{"formula": "CIrV2", "sg": "R3m, No. 160", "xc": "SevenNet-0 (machine-learned potential)", "Voigt–Reuss–Hill shear modulus [GPa]": 70.35, "Hill Young's modulus EH [GPa]": 195.7, "elastic tensor component C11 [GPa]": 400.9, "elastic tensor component C12 [GPa]": 255.2, "elastic tensor component C13 [GPa]": 235.7, "elastic tensor component C33 [GPa]": 433.8}
{"formula": "Ba3In2Sn3", "sg": "Cmcm, No. 63", "xc": "PET-MAD-S 1.6 (machine-learned potential)", "Voigt–Reuss–Hill shear modulus [GPa]": 16.29, "Hill Young's modulus EH [GPa]": 41.61, "VRH Poisson's ratio": 0.277}
{"formula": "Cl5Cs2Ni", "sg": "I4mm, No. 107", "xc": "DFT-PBEsol", "Voigt–Reuss–Hill shear modulus [GPa]": 6.06, "Hill Young's modulus EH [GPa]": 15.54, "elastic tensor component C11 [GPa]": 17.99, "elastic tensor component C12 [GPa]": 7.05, "elastic tensor component C13 [GPa]": 9.59, "elastic tensor component C33 [GPa]": 19.31}
{"formula": "GeTiZr", "sg": "I4/mmm, No. 139", "xc": "PET-OMat-S (machine-learned potential)", "Voigt–Reuss–Hill shear modulus [GPa]": 59.43, "Hill Young's modulus EH [GPa]": 153.3, "elastic tensor component C11 [GPa]": 157.1, "elastic tensor component C12 [GPa]": 122.5, "elastic tensor component C13 [GPa]": 70.58, "elastic tensor component C33 [GPa]": 255.9}
{"formula": "Hf3S2Se2Te2", "sg": "C2, No. 5", "xc": "PET-MAD-S 1.6+D3(BJ) (machine-learned potential)", "Voigt–Reuss–Hill shear modulus [GPa]": 22.46, "Hill Young's modulus EH [GPa]": 54.03, "VRH Poisson's ratio": 0.203}
{"formula": "MoRh8", "sg": "I4/mmm, No. 139", "xc": "MACE-MPA-0 (machine-learned potential)", "Voigt–Reuss–Hill shear modulus [GPa]": 144.3, "Hill Young's modulus EH [GPa]": 368.8, "elastic tensor component C11 [GPa]": 484.6, "elastic tensor component C12 [GPa]": 126.7, "elastic tensor component C13 [GPa]": 211.4, "elastic tensor component C33 [GPa]": 418.1}
{"formula": "Pb4Se2SnTe3", "sg": "Cm, No. 8", "xc": "DFT-PBEsol", "Voigt–Reuss–Hill shear modulus [GPa]": 27.97, "Hill Young's modulus EH [GPa]": 70.14, "VRH Poisson's ratio": 0.254, "longitudinal sound velocity vl (polycrystalline) [km s⁻¹]": 3.253, "shear sound speed (polycrystalline) [km s⁻¹]": 1.869}
{"formula": "Cd2GaLiTe4", "sg": "I-42m, No. 121", "xc": "PET-MAD-S 1.6 (machine-learned potential)", "Voigt–Reuss–Hill shear modulus [GPa]": 13.66, "Hill Young's modulus EH [GPa]": 36.00, "elastic tensor component C11 [GPa]": 43.87, "elastic tensor component C12 [GPa]": 25.73, "elastic tensor component C13 [GPa]": 28.28, "elastic tensor component C33 [GPa]": 44.28}
{"formula": "CoCu3Ni3", "sg": "R3m, No. 160", "xc": "SevenNet-0 (machine-learned potential)", "Voigt–Reuss–Hill shear modulus [GPa]": 51.92, "Hill Young's modulus EH [GPa]": 142.1, "elastic tensor component C11 [GPa]": 279.4, "elastic tensor component C12 [GPa]": 156.5, "elastic tensor component C13 [GPa]": 119.8, "elastic tensor component C33 [GPa]": 278.0}
{"formula": "ordered In0.75Ga0.25Te0.25Se0.75", "sg": "Pm, No. 6", "xc": "MACE-MPA-0+D3(BJ) (machine-learned potential)", "Voigt–Reuss–Hill shear modulus [GPa]": 13.95, "Hill Young's modulus EH [GPa]": 35.53, "highest Gamma-point phonon wavenumber of the calculated cell [cm^-1]": 246.1, "formation energy referenced to the R3m phases of In3GaSe4 and In3GaTe4 [meV/atom]": 12.95, "VRH Poisson's ratio": 0.274}
{"formula": "normal spinel magnesium orthostannate", "xc": "MACE-MPA-0 (machine-learned potential)", "Voigt–Reuss–Hill shear modulus [GPa]": 67.78, "Hill Young's modulus EH [GPa]": 176.4, "elastic tensor component C11 [GPa]": 204.3, "elastic tensor component C12 [GPa]": 119.6, "elastic tensor component C44 [GPa]": 92.94, "VRH Poisson's ratio": 0.301}
{"formula": "AlGaSeTe3Zn", "sg": "P1, No. 1", "xc": "DFT-r2SCAN", "Voigt–Reuss–Hill shear modulus [GPa]": 22.94, "Hill Young's modulus EH [GPa]": 57.02, "highest Gamma-point phonon wavenumber of the calculated cell [cm^-1]": 337.9, "formation energy referenced to the P1 phases of ZnAl2SeTe3 and ZnGa2SeTe3 [meV/atom]": 0.706, "VRH Poisson's ratio": 0.243, "longitudinal sound velocity vl (polycrystalline) [km s⁻¹]": 3.645}
{"formula": "Cs2Ti2TeSe3", "sg": "P1", "xc": "DFT-r2SCAN", "Voigt–Reuss–Hill shear modulus [GPa]": 6.17, "Hill Young's modulus EH [GPa]": 16.12, "maximum spin magnetic moment on a single atom [Bohr magnetons]": 0.882, "formation energy referenced to the C2/c phases of CsTiTe2 and CsTiSe2 [meV/atom]": 2.993, "VRH Poisson's ratio": 0.307, "longitudinal sound velocity vl (polycrystalline) [km s⁻¹]": 2.360}
{"formula": "CaNi2Pd2Ga6", "sg": "Amm2", "xc": "PET-OMat-S (machine-learned potential)", "Voigt–Reuss–Hill shear modulus [GPa]": 27.79, "Hill Young's modulus EH [GPa]": 76.22, "highest Gamma-point phonon wavenumber of the calculated cell [cm^-1]": 214.2, "formation energy referenced to the P-6m2 phases of CaPd4Ga6 and CaNi4Ga6 [meV/atom]": -4.688, "VRH Poisson's ratio": 0.371, "longitudinal sound velocity vl (polycrystalline) [km s⁻¹]": 4.319}
{"formula": "FeNi4", "sg": "C2/m, No. 12", "xc": "PET-OMat-S (machine-learned potential)", "Voigt–Reuss–Hill shear modulus [GPa]": 92.11, "Hill Young's modulus EH [GPa]": 232.3, "VRH Poisson's ratio": 0.261, "longitudinal sound velocity vl (polycrystalline) [km s⁻¹]": 5.683, "shear sound speed (polycrystalline) [km s⁻¹]": 3.231, "elastic-constant Debye temperature TD [K]": 481.7}
{"formula": "ordered Cu2Sn0.5Si0.5S3", "sg": "Cm, No. 8", "xc": "DFT-PBEsol", "Voigt–Reuss–Hill shear modulus [GPa]": 30.99, "Hill Young's modulus EH [GPa]": 82.72, "highest Gamma-point phonon wavenumber of the calculated cell [cm^-1]": 498.4, "formation energy referenced to the Imm2 phases of Cu2SiS3 and Cu2SnS3 [meV/atom]": 4.790, "VRH Poisson's ratio": 0.335, "longitudinal sound velocity vl (polycrystalline) [km s⁻¹]": 5.270}
{"formula": "CuOSc3", "sg": "Cmcm, No. 63", "xc": "MACE-MPA-0 (machine-learned potential)", "Voigt–Reuss–Hill shear modulus [GPa]": 38.41, "Hill Young's modulus EH [GPa]": 102.0, "VRH Poisson's ratio": 0.327, "longitudinal sound velocity vl (polycrystalline) [km s⁻¹]": 5.837, "shear sound speed (polycrystalline) [km s⁻¹]": 2.958, "elastic-constant Debye temperature TD [K]": 390.0}
{"formula": "alpha-Li2IrO3", "sg": "C2/m", "xc": "SevenNet-l3i5 (machine-learned potential)", "Voigt–Reuss–Hill shear modulus [GPa]": 45.13, "Hill Young's modulus EH [GPa]": 118.2, "VRH Poisson's ratio": 0.310, "longitudinal sound velocity vl (polycrystalline) [km s⁻¹]": 4.674, "shear sound speed (polycrystalline) [km s⁻¹]": 2.454, "elastic-constant Debye temperature TD [K]": 387.4}
{"formula": "LaMgY", "sg": "I4mm, No. 107", "xc": "PET-MAD-S 1.6 (machine-learned potential)", "Voigt–Reuss–Hill shear modulus [GPa]": 17.59, "Hill Young's modulus EH [GPa]": 44.96, "elastic tensor component C11 [GPa]": 46.60, "elastic tensor component C12 [GPa]": 23.63, "elastic tensor component C13 [GPa]": 30.28, "elastic tensor component C33 [GPa]": 42.43}
{"formula": "Ag2Cr2MnS6", "sg": "C2/m, No. 12", "xc": "DFT-PBEsol", "Voigt–Reuss–Hill shear modulus [GPa]": 15.03, "Hill Young's modulus EH [GPa]": 41.41, "maximum spin magnetic moment on a single atom [Bohr magnetons]": 2.933, "VRH Poisson's ratio": 0.377, "longitudinal sound velocity vl (polycrystalline) [km s⁻¹]": 4.189, "shear sound speed (polycrystalline) [km s⁻¹]": 1.860}
{"formula": "Cl6NbRb", "sg": "R-3m, No. 166", "xc": "DFT-PBEsol", "Voigt–Reuss–Hill shear modulus [GPa]": 3.63, "Hill Young's modulus EH [GPa]": 9.64, "elastic tensor component C11 [GPa]": 10.72, "elastic tensor component C12 [GPa]": 7.28}
{"formula": "MgHg2Te3", "sg": "Imm2", "xc": "PET-MAD-S 1.6+D3(BJ) (machine-learned potential)", "Voigt–Reuss–Hill shear modulus [GPa]": 11.23, "Hill Young's modulus EH [GPa]": 30.81, "VRH Poisson's ratio": 0.372, "longitudinal sound velocity vl (polycrystalline) [km s⁻¹]": 2.904, "shear sound speed (polycrystalline) [km s⁻¹]": 1.312, "elastic-constant Debye temperature TD [K]": 135.6}
{"formula": "BaNi2P3", "sg": "P2_1/c, No. 14", "xc": "PET-OMat-S (machine-learned potential)", "Voigt–Reuss–Hill shear modulus [GPa]": 32.12, "Hill Young's modulus EH [GPa]": 84.34, "highest Gamma-point phonon wavenumber of the calculated cell [cm^-1]": 432.2, "VRH Poisson's ratio": 0.313, "longitudinal sound velocity vl (polycrystalline) [km s⁻¹]": 4.971, "shear sound speed (polycrystalline) [km s⁻¹]": 2.593}
{"formula": "MnMo3V4", "sg": "Im-3m, No. 229", "xc": "PET-OMat-S (machine-learned potential)", "Voigt–Reuss–Hill shear modulus [GPa]": 66.04, "Hill Young's modulus EH [GPa]": 179.9, "highest Gamma-point phonon wavenumber of the calculated cell [cm^-1]": 303.5, "formation energy referenced to the Pm-3m phases of VMo and VMn [meV/atom]": 39.56, "VRH Poisson's ratio": 0.362, "longitudinal sound velocity vl (polycrystalline) [km s⁻¹]": 6.113}
{"formula": "HgZn4S3Te2", "sg": "R3m", "xc": "SevenNet-l3i5 (machine-learned potential)", "Voigt–Reuss–Hill shear modulus [GPa]": 18.28, "Hill Young's modulus EH [GPa]": 49.07, "elastic tensor component C11 [GPa]": 75.26, "elastic tensor component C12 [GPa]": 43.00, "elastic tensor component C13 [GPa]": 34.50, "elastic tensor component C33 [GPa]": 91.08}
{"formula": "AlS4SrV", "sg": "P4/nbm, No. 125", "xc": "HISS", "Voigt–Reuss–Hill shear modulus [GPa]": 19.32, "Hill Young's modulus EH [GPa]": 49.57, "elastic tensor component C11 [GPa]": 60.46, "elastic tensor component C12 [GPa]": 20.40, "elastic tensor component C13 [GPa]": 18.63, "elastic tensor component C33 [GPa]": 120.1}
{"formula": "Ag4Cu2Pt3", "sg": "Imm2, No. 44", "xc": "EAM (force field)", "Voigt–Reuss–Hill shear modulus [GPa]": 52.98, "Hill Young's modulus EH [GPa]": 143.0, "highest Gamma-point phonon wavenumber of the calculated cell [cm^-1]": 193.6, "formation energy referenced to the I4/mmm phases of Pt5Ag4 and Cu5Ag4 [meV/atom]": -14.82, "VRH Poisson's ratio": 0.349, "longitudinal sound velocity vl (polycrystalline) [km s⁻¹]": 4.003}
{"formula": "HfZr5GaBi2", "sg": "Amm2", "xc": "PET-OMAD-S (machine-learned potential)", "Voigt–Reuss–Hill shear modulus [GPa]": 45.80, "Hill Young's modulus EH [GPa]": 119.3, "highest Gamma-point phonon wavenumber of the calculated cell [cm^-1]": 264.4, "formation energy referenced to the P-62m phases of Hf6GaBi2 and Zr6GaBi2 [meV/atom]": -14.13, "VRH Poisson's ratio": 0.303, "longitudinal sound velocity vl (polycrystalline) [km s⁻¹]": 4.150}
{"formula": "NNi6Pd2", "sg": "Fm-3m, No. 225", "xc": "SevenNet-l3i5 (machine-learned potential)", "Voigt–Reuss–Hill shear modulus [GPa]": 57.10, "Hill Young's modulus EH [GPa]": 156.6, "elastic tensor component C11 [GPa]": 275.2, "elastic tensor component C12 [GPa]": 166.6, "elastic tensor component C44 [GPa]": 59.04, "VRH Poisson's ratio": 0.371}
{"formula": "BrCsI2Pb", "sg": "Cmc2_1, No. 36", "xc": "DFT-PBEsol", "Voigt–Reuss–Hill shear modulus [GPa]": 6.71, "Hill Young's modulus EH [GPa]": 17.63, "formation energy referenced to the Cmcm phases of CsPbI3 and CsPbBr3 [meV/atom]": 7.466, "VRH Poisson's ratio": 0.314, "longitudinal sound velocity vl (polycrystalline) [km s⁻¹]": 2.144, "shear sound speed (polycrystalline) [km s⁻¹]": 1.118}
{"formula": "Cs3H3KNa2P3", "sg": "R3, No. 146", "xc": "DFT-PBEsol", "Voigt–Reuss–Hill shear modulus [GPa]": 6.96, "Hill Young's modulus EH [GPa]": 17.96, "highest Gamma-point phonon wavenumber of the calculated cell [cm^-1]": 2149, "formation energy referenced to the P3m1 phases of CsNaPH and CsKPH [meV/atom]": 0.892, "VRH Poisson's ratio": 0.289, "longitudinal sound velocity vl (polycrystalline) [km s⁻¹]": 2.842}
{"formula": "ordered Sr0.5Ca1.5Al2O5", "sg": "P1, No. 1", "xc": "rigid-ion Morse (force field)", "Voigt–Reuss–Hill shear modulus [GPa]": 58.82, "Hill Young's modulus EH [GPa]": 155.8, "highest Gamma-point phonon wavenumber of the calculated cell [cm^-1]": 820.7, "VRH Poisson's ratio": 0.325, "longitudinal sound velocity vl (polycrystalline) [km s⁻¹]": 7.723, "shear sound speed (polycrystalline) [km s⁻¹]": 3.935}